| formula | space group | case | method | change of the net moment by a vacancy [μB] |
|---|---|---|---|---|
| TiGe3O8 | P3121, no. 152 | Va_O (q = 0) center | HSE06 | 0.00 |
| Ca4Li4Si2S5 | P-3m1, no. 164 | Va_S (q = 0) center | r2SCAN | 0.00 |
| α-AlNaO2 | - | Va_O (q = 0) center | r2SCAN | 0.00 |
| ReIr2O6 | P42/mnm, no. 136 | Va_O (q = 0) center | r2SCAN | 0.17 |
| CaGeO3 perovskite | Pnma, no. 62 | Va_O (q = 0) center | r2SCAN | 0.00 |
| Si41C39 | Cm, no. 8 | Va_Si (q = 0) center | r2SCAN | 0.00 |
| Sc2PbS4 | Pnma, no. 62 | Va_Sc (q = 0) center | r2SCAN | 0.00 |
| HgBaO2 | P63/mcm, no. 193 | Va_Hg (q = 0) center | r2SCAN+rVV10 | 0.00 |
| Co3FeTi2Ge2 | Pn-3m, no. 224 | Va_Fe (q = 0) center | r2SCAN | -1.88 |
| Sc2Se3 | R-3c, no. 167 | Va_Se (q = 0) center | r2SCAN+rVV10 | 1.51 |
| Gd3Al5O12 | Ia-3d | neutral O vacancy | r2SCAN | 0.00 |
| Cd2Sr6As2S5 | R-3m, no. 166 | Va_S (q = 0) center | r2SCAN+rVV10 | 0.00 |